PBEsol run on Ta₃AgAu₂ (C2/m) finished: mean distance from Au to its 12 nearest neighbours = 2.883 Å, mean distance from Ag to its 12 nearest neighbours = 2.882 Å
r²SCAN run on Ag₄AuSn (C2) finished: mean distance from Au to its 12 nearest neighbours = 2.956 Å, mean distance from Ag to its 12 nearest neighbours = 2.956 Å